Simulation summary

DD-PBE0 on HSE06 geometries predicts that the scandium-chlorine pair (Sc_Zr–Cl_O) in monoclinic zirconium dioxide (charge -1, spin 1/2, on the O site with 3 Zr at a mean 2.09 Å, about C1 symmetry, nucleus: Zr with 7 O at 2.03 to 2.30 Å, 4.0 Å from the atom with the most spin) (remark: not checked against measurements) has a ⁹¹Zr nuclear quadrupole coupling constant (NQCC) of -27.4 MHz.